Within HSE06, a pair made of a substitutional carbon impurity at the oxygen site and a substitutional tungsten impurity at the hafnium site in monoclinic HfO2 (P2_1/c, monoclinic) (charge -1, spin 1/2, on the O site with 4 Hf at a mean 2.20 Å, about C1 symmetry, nucleus: Hf with 6 O at 2.06 to 2.24 Å and 1 C at 2.29 Å, 3.53 Å from the atom with the most spin) (remark: hardly checked against measurements for such a metal; the isotropic part lacks core polarization) is found to have a principal ¹⁷⁷Hf hyperfine value (smallest in size) of -7.87 MHz, a principal ¹⁷⁷Hf hyperfine value (middle in size) of -8.00 MHz and a principal ¹⁷⁷Hf hyperfine value (largest in size) of -10.8 MHz.